formula	space group	case	method	remark	surface energy [J/m2]	measured
CdHgSSe(11-20)	P3m1, no. 156	d_slab = 8.6 Å	PBE	-	0.17	-
CaPtGa	Pnma	(010) surface, 8.8 Å film	PET-OMAD-S (machine-learned potential)	-	0.96	-
Cr (chromium)	Im-3m, no. 229	(111) surface plane, d_slab = 5.7 Å	LDA (VWN)	doubtful: it includes the strain energy of another functional's geometry	4.09	Cr (Im-3m): mean surface energy = 2.3 J/m² (at the melting point)
FeB-type hafnium monosilicide(100)	-	d_slab = 10.2 Å	PBE	doubtful: it includes the strain energy of another functional's geometry	2.50	-
TaW2(001)	Fmmm, no. 69	d_slab = 20.3 Å	r2SCAN	doubtful: it includes the strain energy of another functional's geometry	3.49	-
Al4GeO8(001)	C2/m, no. 12	d_slab = 15.1 Å	rigid-ion Morse (force field)	-	2.41	-
TiSiC2(10-10)	P6_3mc, no. 186	d_slab = 5.6 Å	PET-OMAD-S (machine-learned potential)	-	1.87	-
PbSnSSe(11-20)	R3m, no. 160	d_slab = 4.3 Å	LDA	-	0.32	-
FePdSi2(001)	P2_1, no. 4	d_slab = 4.7 Å	MACE-MPA-0 (machine-learned potential)	-	1.24	-
anatase titanium dioxide(110)	-	d_slab = 4.0 Å	LDA+U	doubtful: it includes the strain energy of another functional's geometry	2.02	TiO2 (anatase, I41/amd): mean surface energy = 0.7 J/m²
MnCo	Pm-3m	(110) surface, 6.0 Å film	PET-OMat-S (machine-learned potential)	-	2.42	-
RuIr	P-6m2	(11-20) surface, 8.1 Å film	SevenNet-0 (machine-learned potential)	-	2.86	-
Cs2HfCl6	Fm-3m	(111) surface, 17.8 Å film	PBEsol	-	0.06	-
NiPt(11-20)	R-3m, no. 166	d_slab = 5.4 Å	PBEsol	-	2.42	-
MgCdZn2O4	Amm2	(010) surface, 11.8 Å film	PBEsol	-	2.41	-
Zn3SSe2(11-20)	P3m1, no. 156	d_slab = 4.0 Å	PBE	-	0.25	-
ZrTi2FeNi2(010)	P2_1/m, no. 11	d_slab = 6.2 Å	PBEsol	doubtful	2.21	-
LiGaO2	Pna21	(010) surface, 9.6 Å film	PBEsol	-	1.35	-
Ni2GeSi	P21/m	(001) surface, 11.3 Å film	rev-vdW-DF2	doubtful: it includes the strain energy of another functional's geometry	1.62	-
hcp copper(0001)	-	d_slab = 8.3 Å	SCAN	doubtful: it includes the strain energy of another functional's geometry	1.56	Cu (Fm-3m): mean surface energy = 1.65 J/m²
AgPd2AuSn2	P-3m1	(10-10) surface, 16.1 Å film	LDA	doubtful: it includes the strain energy of another functional's geometry	1.26	-
TlPb(11-20)	R-3m, no. 166	d_slab = 5.1 Å	LDA	-	0.51	-
PbSbAsO6(11-20)	P312, no. 149	d_slab = 10.3 Å	MACE-MPA-0 (machine-learned potential)	-	0.70	-
orthorhombic zinc monoantimonide(001)	Pbca, no. 61	d_slab = 12.3 Å	PBE	-	0.26	-
monoclinic zirconia(001)	P2_1/c, no. 14	d_slab = 10.6 Å	PBEsol	doubtful: it includes the strain energy of another functional's geometry	1.52	ZrO2 (monoclinic, P21/c): mean surface energy = 1.9 J/m² (surface enthalpy, derived from calorimetric data)
NiAg2Al5	Pmm2	(110) surface, 9.3 Å film	EAM (force field)	-	1.01	-
monoclinic AlGaO3	C2/m	(100) surface, 17.7 Å film	SevenNet-l3i5+D3(BJ) (machine-learned potential)	-	0.72	-
ZrPtSi2	Pmc21	(010) surface, 13.8 Å film	PET-OMat-S (machine-learned potential)	-	2.10	-
RhCo	R-3m	(10-11) surface, 6.7 Å film	PBE	doubtful: it includes the strain energy of another functional's geometry	2.37	-
MnP-type platinum silicide(010)	-	d_slab = 5.5 Å	r2SCAN+rVV10	doubtful: it includes the strain energy of another functional's geometry	1.79	-
Al4SiO8(001)	C2/m, no. 12	d_slab = 22.1 Å	PBEsol	-	1.88	-
HfTiN2(110)	P4/mmm, no. 123	d_slab = 6.6 Å	PET-MAD-S 1.6 (machine-learned potential)	-	1.38	-